Relaxed structures from a DFT study of N on O's site near the interface of amorphous Al2O3 on amorphous In3GaZn2O8

They can include metastable forms and reference structures, such as a clean host or a free molecule. Learned potentials proposed many of the starting structures, and made any amorphous part.

A periodic cell (Al104Ga20In60NO315Zn40, charge +2, net moment 1 μB), relaxed in HSE06:
540
Lattice="11 11 0 -11 11 0 0 0 26.1985" pbc="T T T"
O -3.468 9.461 0.241
O 7.532 9.474 0.248
O 0.324 10.067 0.2
O 0.319 21.054 0.2
In -2.749 3.518 0.402
In -2.776 14.515 0.415
O -5.46 7.179 0.625
O 5.519 7.193 0.607
In 2.579 3.758 0.664
In 2.583 14.764 0.657
Zn -4.078 11.217 0.813
Zn 6.922 11.235 0.801
Zn -7.424 11.347 0.77
Zn 3.598 11.342 0.764
O -1.764 5.174 1.026
O -1.753 16.156 1.021
Ga -5.262 16.315 1.048
Ga -5.256 5.296 1.05
In 3.454 7.473 1.091
O 1.303 7.714 1.132
In -1.624 9.087 1.082
O -5.009 14.176 1.146
O 5.995 14.2 1.15
In 3.468 18.465 1.086
O 1.316 18.706 1.128
In -1.625 20.091 1.082
O 3.87 5.226 1.416
In 0.099 6.007 1.419
O 3.872 16.225 1.422
In 0.102 17.007 1.408
Zn 0.062 2.413 1.617
Zn 0.057 13.424 1.605
O -1.81 2.254 1.716
O -7.732 9.676 1.74
O 3.266 9.679 1.744
O -1.813 13.255 1.717
Zn -9.67 9.703 1.942
Zn 1.328 9.712 1.942
O -7.692 13.039 1.919
O 3.304 13.039 1.911
O 1.05 3.974 2.275
O 1.047 14.99 2.264
O -1.545 7.489 2.41
O 5.856 11.139 2.43
O -1.526 18.482 2.399
O -5.128 11.12 2.453
O -2.141 10.495 2.583
O 8.863 10.498 2.584
O -10.122 11.789 2.575
O 0.862 11.799 2.565
Zn -2.54 5.728 2.726
Zn -2.522 16.723 2.718
O -4.483 5.664 2.774
In -5.643 13.125 2.796
In 5.355 13.136 2.783
O -4.463 16.674 2.75
O -7.068 7.278 3.143
O 3.919 7.271 3.143
Zn 4.128 5.184 3.414
Zn 4.153 16.188 3.421
Zn -2.12 2.712 3.544
Ga -0.667 11.089 3.497
Ga 10.334 11.092 3.5
Ga -8.638 12.531 3.474
Ga 2.352 12.528 3.458
Zn -2.106 13.709 3.549
O 0.576 6.498 3.605
O 0.253 9.439 3.629
In 4.268 9.445 3.572
In -6.711 9.46 3.556
O 0.592 17.513 3.617
O 0.254 20.44 3.627
O -1.561 4.498 4.023
O -3.832 12.97 3.96
O 7.162 12.965 3.957
O -1.543 15.499 4.027
Ga -0.793 7.728 4.115
Ga -0.781 18.741 4.104
O -4.86 8.944 4.24
O 6.146 8.94 4.184
In -3.719 10.696 4.164
In 7.26 10.709 4.151
O -6.259 14.525 4.202
O 4.719 14.503 4.208
In 0.652 4.436 4.314
Zn 2.322 7.103 4.288
O 3.524 11.346 4.292
O -7.412 11.379 4.284
In 0.662 15.453 4.31
Zn 2.344 18.112 4.292
O -0.954 1.482 4.617
In -4.562 6.913 4.604
In 6.439 6.916 4.569
O -0.979 12.458 4.631
O 2.671 5.273 4.832
O 2.683 16.276 4.839
O 1.789 2.58 4.873
O 1.771 13.579 4.857
O -2.453 7.134 5.014
O -2.448 18.149 4.994
O -8.03 8.724 5.212
O 2.967 8.69 5.23
Zn 1.202 9.474 5.363
Zn 1.201 20.487 5.369
O -2.172 10.149 5.615
O 8.817 10.186 5.593
In -4.645 13.916 5.626
In 6.321 13.875 5.631
O -4.155 4.993 5.701
O -4.117 16.012 5.681
O -0.141 8.086 5.888
O -0.16 19.12 5.891
Zn -6.604 11.533 6.038
O -4.561 11.53 6.041
O 6.343 11.495 6.003
In -2.043 4.991 6.052
Zn 4.322 11.498 6.052
In -2.018 16.015 6.052
In 3.166 3.859 6.166
In 3.146 14.834 6.157
O 0.101 4.842 6.29
O -5.816 6.959 6.302
O 5.22 6.973 6.283
O 0.12 15.866 6.301
Zn 1.185 1.6 6.509
In -1.91 12.03 6.492
In 9.159 12.053 6.485
Zn 1.166 12.55 6.458
O -6.424 13.404 6.626
O 4.534 13.379 6.639
O -2.876 2.95 6.762
O -9.79 10.671 6.839
O -2.852 13.978 6.794
In -2.129 19.424 6.807
In -2.099 8.402 6.859
O 1.251 10.634 6.853
Zn 0.389 6.562 7.055
In -7.082 8.315 7.099
In 3.902 8.256 7.124
Zn 0.402 17.602 7.051
Zn -5.162 5.46 7.321
Zn -5.107 16.491 7.315
O -0.372 1.972 7.518
O -0.39 12.92 7.463
O -1.654 6.409 7.642
O -6.64 10.341 7.618
O 4.321 10.295 7.632
O -1.629 17.46 7.638
O 2.156 2.842 7.721
O 2.117 13.812 7.702
O 1.813 18.814 7.827
O 1.815 7.739 7.864
O -3.808 8.783 7.997
O 7.208 8.777 7.996
In 6.433 10.781 8.016
O 4.208 4.731 8.071
In -4.523 10.801 8.052
O 4.175 15.688 8.133
Ga 0.95 9.444 8.185
Ga 0.948 20.506 8.198
O 8.346 11.584 8.407
O -2.616 11.603 8.492
O -0.787 9.09 8.73
In -6.974 13.577 8.698
In 3.973 13.552 8.717
O -0.805 20.241 8.813
O -4.175 4.82 8.944
In -3.194 13.831 8.89
In 7.779 13.762 8.857
O -4.127 15.847 8.928
O -5.022 12.75 8.98
O 5.925 12.752 8.98
In 0.35 13.963 8.999
In 0.381 3.014 9.081
O 4.393 8.02 9.228
O -6.633 8.094 9.229
Zn -2.334 16.644 9.24
Zn -2.349 5.592 9.253
O -1.561 3.833 9.693
Zn 2.264 7.51 9.819
O -9.141 9.704 9.801
O 1.83 9.654 9.813
In -7.018 10.186 9.847
O -1.467 14.912 9.756
Zn 2.397 18.608 9.758
In -4.428 8.168 9.872
In 6.557 8.165 9.868
In 3.955 10.108 9.864
In 4.792 5.264 10.025
O -7.733 12.139 10.016
O 3.252 12.09 10.021
In 4.906 16.17 10.065
O -4.909 10.185 10.242
O 6.059 10.188 10.194
In 9.29 11.082 10.178
Ga -0.852 8.081 10.306
In -1.791 11.202 10.329
O 1.777 14.653 10.338
Ga -0.838 19.114 10.318
O -0.14 1.348 10.379
O 1.801 3.771 10.362
O -2.495 7.21 10.405
O -0.14 12.388 10.402
O -2.469 18.234 10.422
O 0.576 17.986 10.454
O 0.517 6.939 10.648
Zn 1.477 11.413 10.627
Zn -9.495 11.448 10.669
O -6.396 14.326 10.719
O 4.537 14.288 10.847
O 7.964 12.657 10.897
Zn 5.949 12.653 10.964
Zn -5.01 12.852 10.978
O -2.993 12.868 10.969
O 3.235 17.297 11.033
O 3.203 6.333 11.06
O -4.996 6.546 11.145
O 6.027 6.517 11.132
In 1.397 16.349 11.439
O -1.156 9.55 11.51
Ga -8.046 13.776 11.531
Ga 2.904 13.717 11.575
O -1.079 20.508 11.573
In -1.763 2.96 11.832
In 1.404 5.326 11.831
In -1.614 14.139 11.921
O -7.3 9.534 11.976
O 3.734 9.505 12.016
Zn -3.122 6.404 12.144
Zn -3.127 17.472 12.163
In -6.508 7.532 12.269
In 4.512 7.472 12.293
O -8.917 12.311 12.324
O 2.042 12.258 12.316
O -0.164 4.007 12.408
O -3.071 4.528 12.559
Zn -5.44 10.367 12.645
O -0.106 15.453 12.573
O 6.26 8.547 12.736
O -4.774 8.594 12.734
O -5.656 12.238 12.666
O 5.29 12.212 12.706
O -2.993 15.595 12.669
O 2.844 4.093 12.814
Zn 5.517 10.327 12.796
O 2.515 15.066 12.943
O -1.007 1.427 13.33
Ga -1.068 8.937 13.282
O -0.991 12.499 13.301
Ga -1.017 19.899 13.348
O -2.327 7.6 13.494
Ga 0.817 1.413 13.608
In -8.535 9.447 13.641
Ga 0.808 12.259 13.634
O -2.279 18.554 13.565
O 0.615 8.316 13.711
In 2.473 9.357 13.652
O 0.667 19.196 13.779
O 0.907 5.628 14.029
O 3.432 7.47 14.002
O -7.542 7.569 14.014
Al 0.805 15.171 14.037
Al -0.045 4.188 14.135
O 5.619 14.899 14.139
Al -3.496 4.206 14.237
Ga -5.126 12.945 14.242
Ga 5.843 13.046 14.219
O -5.471 14.813 14.167
Al -3.76 15.193 14.171
Zn 3.867 15.616 14.174
Zn 3.704 4.432 14.398
O 7.64 13.424 14.489
O -3.33 13.497 14.54
In -3.846 8.61 14.586
In 7.174 8.571 14.607
O -4.584 10.593 14.643
O 1.308 10.802 14.578
O -9.716 10.889 14.551
O 0.927 2.854 14.741
O 6.346 10.488 14.688
O -1.567 9.94 14.796
O 9.428 9.895 14.838
O 1.071 13.636 14.783
O 1.552 16.518 14.844
O -1.575 4.479 14.965
Al 0.726 7.048 14.952
In -1.921 12.072 15.202
In 9.101 12.087 15.21
Al 0.876 18.121 15.179
O -3.733 5.671 15.325
O -3.597 16.527 15.367
N -0.637 15.582 15.452
O 3.093 9.332 15.717
O -7.813 9.514 15.669
O -0.826 7.234 15.839
O 4.115 16.82 15.812
O 4.052 5.74 15.908
Al -2.035 5.92 15.912
Al 3.646 7.583 15.85
O 5.678 7.614 15.912
O -5.328 7.725 15.922
Al -7.242 7.773 15.854
O 5.195 12.598 15.947
O -5.799 12.563 15.953
O -0.734 18.246 15.974
Al -1.954 16.927 16.06
O 1.913 6.863 16.212
O 2.978 3.521 16.283
Al -1.229 8.951 16.287
Al 1.838 10.446 16.284
Al -9.151 10.529 16.26
Al -4.874 11.072 16.298
Al 6.114 11.085 16.309
Al -1.227 19.965 16.349
Al 5.781 5.815 16.387
Al -5.2 5.878 16.377
O 2.899 14.576 16.37
O 2.072 18.204 16.448
Al 1.185 2.635 16.508
Al 2.499 16.353 16.462
O 8.095 8.428 16.638
O -2.924 8.54 16.618
Al 1.191 13.57 16.568
O 0.055 15.275 16.614
O -0.646 2.062 16.683
Al 2.345 5.182 16.715
O -3.205 11.412 16.805
O 7.808 11.4 16.789
O -0.714 12.969 16.75
O 0.289 9.672 16.945
O -8.966 12.144 16.884
O 2.04 12.076 16.887
O 0.309 20.723 16.927
O 0.624 4.308 17.045
Al -6.509 13.853 16.976
Al 4.462 13.906 16.97
O -5.303 15.158 17.209
O 5.695 15.205 17.215
Al -1.247 3.562 17.421
O 5.491 9.813 17.365
O -5.5 9.858 17.387
O -2.13 5.138 17.495
Al 6.531 8.247 17.481
Al -4.457 8.297 17.498
Al -1.44 14.404 17.538
O -2.21 16.052 17.577
O 8.009 13.882 17.844
O -4.357 6.425 17.936
O 3.863 7.717 17.858
O -7.015 7.766 17.9
O -3.109 13.821 17.961
O -4.407 17.377 17.969
Al -3.757 4.458 18.102
O -8.408 10.246 18.204
O 2.592 10.215 18.209
Al -3.839 15.438 18.178
Al 4.091 9.373 18.334
O 2.325 16.335 18.255
Al -6.892 9.43 18.369
Al -3.151 12.146 18.401
Al 7.889 12.227 18.35
O 2.528 5.295 18.461
O -6.822 13.029 18.478
O 4.141 13.059 18.466
O 1.318 13.688 18.59
Al 0.834 9.616 18.686
Al -8.491 12.13 18.725
Al 2.503 12.107 18.702
Al 0.825 20.626 18.666
O 1.401 2.577 18.812
Al 2.661 17.989 18.8
Al 2.702 6.955 18.956
Al 1.084 4.373 19.099
O 6.42 11.618 19.138
O -0.828 3.496 19.201
O 1.318 7.99 19.161
O 6.775 8.538 19.237
O -4.594 11.561 19.207
O -0.882 14.464 19.238
Al 1.146 15.408 19.241
O 1.291 19.004 19.16
O -0.874 20.104 19.245
O -4.201 8.557 19.256
O -0.831 9.115 19.314
O -1.7 11.852 19.377
O 9.311 11.887 19.356
O 0.017 5.756 19.454
O 0.823 11.276 19.491
Al -0.157 12.841 19.513
O -0.004 16.726 19.459
Al -0.137 1.857 19.55
O -10.22 11.212 19.553
Al -3.806 6.82 19.681
Al -3.836 17.817 19.706
O -3.523 4.774 19.855
Al -0.346 7.443 19.914
O -3.564 15.764 19.912
Al -0.37 18.445 19.894
Al -1.59 5.056 19.963
O -2.093 6.829 20.015
Al -5.967 12.555 20.002
Al 5.039 12.575 19.965
Al -1.63 16.044 19.965
O -2.111 17.815 19.984
O 4.497 9.385 20.128
O -6.506 9.389 20.152
Al -4.665 9.991 20.331
Al 6.336 10.011 20.282
Al -1.564 10.338 20.295
Al 9.453 10.357 20.251
O -7.691 11.893 20.415
O 3.301 11.914 20.399
O 3.388 17.751 20.429
O 3.406 6.792 20.56
O -5.104 6.413 20.846
O 1.812 4.324 20.912
O 5.894 6.418 20.899
O 1.889 15.286 20.89
O 7.937 10.228 21.043
O -5.128 13.85 20.99
O 5.88 13.869 20.959
O -3.067 10.219 21.097
Al -6.229 7.776 21.23
O 0.48 12.95 21.207
O 0.42 1.905 21.281
Al 4.789 7.795 21.307
Al 6.108 15.668 21.319
O -5.482 11.389 21.418
O 5.531 11.405 21.366
Al -4.918 15.658 21.361
O 2.041 9.84 21.514
Al -7.24 10.505 21.493
Al 3.76 10.506 21.472
Al -10.07 11.192 21.465
Al 0.955 11.233 21.468
O -1.192 4.657 21.638
O 0.116 7.45 21.63
O -8.948 9.823 21.555
O -1.218 15.665 21.64
Al 2.938 16.546 21.623
O 0.085 18.445 21.611
Al 2.908 5.515 21.66
O 10.384 10.407 21.723
O -0.6 10.467 21.731
O -4.891 8.803 21.948
O 6.125 8.833 21.949
Al 1.341 3.106 22.096
Al 1.366 14.109 22.117
O 4.318 4.584 22.235
O 4.343 15.623 22.208
Al -4.528 12.691 22.329
Al 6.474 12.713 22.301
Al 1.662 8.18 22.386
Al 1.643 19.158 22.374
Al 0.077 5.772 22.53
O -7.425 8.192 22.545
Al 0.038 16.783 22.528
O 3.581 8.307 22.58
Al 7.515 9.61 22.64
Al -3.513 9.577 22.675
O -2.87 13.306 22.705
O 8.135 13.319 22.688
O -3.853 4.88 22.828
O 1.848 6.33 22.808
O 1.821 17.297 22.752
O -3.867 15.865 22.858
Al -2.212 4.122 22.984
O -8.277 13.411 23.02
O 2.758 13.47 23.029
Al -2.226 15.117 22.997
O 0.61 4.062 23.337
O -7.074 10.891 23.306
O 3.952 10.947 23.275
O 0.581 15.058 23.319
Al -0.61 10.002 23.414
O -10.024 11.405 23.428
O 1.017 11.492 23.391
Al -0.593 21.006 23.424
O -2.069 8.906 23.453
O 6.985 11.111 23.541
Al -6.898 14.396 23.534
Al 4.136 14.457 23.532
O -2.073 19.919 23.458
O -4.024 11.082 23.57
O -5.458 13.38 23.707
O 5.562 13.421 23.687
O -1.227 5.899 23.764
O -1.246 16.904 23.77
O 0.69 19.794 23.847
O 0.707 8.851 23.85
Al -8.397 11.851 23.883
Al 2.642 11.903 23.88
O -6.054 6.408 24.133
O 4.956 6.463 24.075
Al -4.492 5.764 24.244
Al -6.907 7.886 24.192
Al 4.09 7.928 24.211
Al -5.635 10.795 24.348
Al 5.377 10.821 24.331
Al -2.466 12.534 24.271
Al 8.521 12.533 24.255
Al -4.504 16.783 24.254
Al -1.805 7.39 24.41
Al -1.812 18.404 24.415
O -1.183 11.331 24.539
O -1.684 3.367 24.599
O 9.792 11.328 24.553
O -1.689 14.363 24.609
O -3.5 7.129 24.824
O -5.661 9.083 24.788
O 5.335 9.121 24.804
O -3.504 18.142 24.838
Al 0.052 3.828 24.969
Al 0.048 14.829 24.966
O 2.766 8.061 25.343
Al 0.513 11.595 25.341
O -7.019 14.378 25.315
O 3.997 14.405 25.312
O 2.772 19.046 25.33
Al 0.487 0.59 25.359
O 2.325 11.605 25.542
O -4.415 4.625 25.594
Al 0.968 8.421 25.616
O -8.695 11.609 25.555
O 7.438 12.796 25.648
Al -5.349 13.557 25.608
Al 5.67 13.591 25.595
O -4.432 15.65 25.61
Al 0.97 19.402 25.613
O -3.565 12.784 25.652
O -0.788 7.791 25.781
Al -4.503 8.213 25.815
Al 6.492 8.235 25.816
O -5.841 11.741 25.838
O 5.163 11.773 25.817
O 0.424 13.309 25.845
O -0.791 18.781 25.791
O 0.408 2.306 25.853
O 1.002 4.918 25.98
O 1.007 15.922 25.962
